Calculated properties

According to PBEsol, at 300 K with vibrations, Ni3InAs (P-6m2, #187) has a vibrationally corrected PBEsol equilibrium volume at 300 K of 14.06 Å3/atom.